DFT results

r²SCAN run on TaSbO4 (space group C2/c) finished: magnetization M = 0.00 μ_B/atom
r²SCAN+U run on KBaWMoO₆ (space group No. 216) finished: formation energy from the elements = -2.51 eV per atom
r²SCAN run on Rb₂CoCrS₄ (space group No. 5) finished: formation energy from the elements = -1.03 eV per atom
GGA-PBE run on Ca₂Pt₃O₈ (space group No. 166) finished: formation energy from the elements = -1.38 eV per atom
r²SCAN+rVV10 run on NiPdAs (space group No. 189) finished: magnetization M = 0.00 μ_B/atom
r²SCAN run on Na₂SnSe₃ (space group No. 12) finished: magnetization M = 0.00 μ_B/atom
r²SCAN run on Mo₄SiP₃ (space group No. 187) finished: formation energy from the elements = -0.60 eV per atom
r²SCAN+rVV10 run on UVO₅ (space group No. 17) finished: formation energy from the elements = -3.04 eV per atom
r²SCAN+U run on GdVO3 (space group Pnma) finished: computed smallest direct band-gap energy Eg,dir = 0.93 eV
r²SCAN+rVV10 run on Ti₂ClF₅ (space group No. 12) finished: site magnetic moment (max.) = 0.69 μB, μ_0M_s = 0.19 T, lowest energy among non-FM spin configurations, referenced to FM = 4 meV per magnetic atom
r²SCAN run on AcIr2 (space group Fd-3m), (111) surface finished: surface formation energy = 1.52 J/m2
r²SCAN+rVV10 run on Sr₂MnI₂F₄ (space group No. 139) finished: volume per atom = 23.1 Å³/atom
r²SCAN run on Mg₂RuH₆ (space group No. 225) finished: net Bader charge of hydrogen = -0.50 e
r²SCAN run on K₆CuSi₂O₈ (space group No. 2) finished: magnetization M = 0.00 μ_B/atom
r²SCAN run on B1 sodium hydride finished: mass density = 1.45 g/cm3, energy relative to the most stable decomposition products = -288 meV per atom, cohesive energy per atom = 1.99 eV per atom; vs measured: density 1.396 g/cm³ (rock-salt), cohesive energy 91.8 kcal/mol (298 K)
r²SCAN run on Eu₂HOBr (space group No. 67) finished: site magnetic moment (max.) = 6.60 μB, μ_0M_s = 1.56 T, magnitude of the spin polarisation of the Fermi-level density of states = 100 %, lowest energy among non-FM spin configurations, referenced to FM = 10 meV per magnetic atom